Simulation summary

Task: estimate the r²SCAN result for O-site P (site 2 of 4) in monoclinic Ca1 O4 Y1 (space group #8) (6.25% P).
Answer: mean distance between the dopant and its 4 nearest neighbours 1.863 Å and relative change in mean atomic volume 5.161 %

Q: What does HSE give for corundum-type vanadium sesquioxide(11-20) surface (space group #167) (7.2 Å film) (remark: doubtful)?
A: The valence band maximum below the vacuum level is 5.1 eV.

Q: What does r2SCAN+D3(BJ)-ATM give for Zr10Mo10B2C13 (space group P1) (far pair)?
A: The near-Fermi-level density of states (DOS, window half-width ≈ 0.4 eV) is 0.430 states/eV per atom.

Task: estimate the r²SCAN result for Sn-site Cr (site 1 of 2) in rhombohedral tin disulfide (space group #166) (1 in 12) (remark: doubtful: it includes the strain energy of another functional's geometry).
Answer: ΔE_sub -0.1 eV

Task: estimate the HSE result for tetragonal Ca1 Ga2 In2 (space group #139) (remark: doubtful: it includes the strain energy of another functional's geometry).
Answer: formation energy -0.3 eV/atom

Q: What does GGA-PBEsol give for Te-site P in wurtzite zinc telluride (space group #186) (1 in 18)?
A: The ΔE_sub is 1.0 eV.

Q: What does HSE give for tetragonal Al1 Ca1 Ga1 Zn2(100) surface (space group #119) (4.1 Å film)?
A: The near-Fermi-level density of states (DOS, window half-width ≈ 0.2 eV) is 0.480 states/eV per atom.

Q: What does GGA-PBEsol give for a neutral native Sn interstitial in tetragonal Ca1 Ir1 Sn3 (space group #107) (25-atom cell, from the pure elements)?
A: The formation energy E_f is 0.8 eV.

Q: What does SCAN+rVV10 give for rhombohedral Al8 Mn5 (space group #160) (remark: doubtful)?
A: The near-Fermi-level density of states (DOS, window half-width ≈ 0.4 eV) is 0.531 states/eV per atom, the near-E_F spin polarization is -24.53 % and the largest atomic spin magnetic moment is 2.690 μB.

Task: estimate the r2SCAN+D3(BJ) result for monoclinic ordered GaTe0.25Se0.25S0.5 (space group #8).
Answer: lattice constant a 16.18 Å, cell length b 3.758 Å, lattice parameter c 6.481 Å, mass per unit volume 4.673 g/cm3, mean nearest-neighbor separation 2.424 Å and angle β between the conventional lattice vectors a and c 97.50 °

Task: estimate the r2SCAN+D3(BJ)-ATM result for Si-site Ru in C40 molybdenum disilicide (1 in 18).
Answer: ΔE_sub 2.1 eV

Task: estimate the N12 result for Ti substituting for Ta in TaW7 (space group P-4m2) (1 in 4) (remark: doubtful: it includes the strain energy of another functional's geometry).
Answer: ΔE_sub -0.1 eV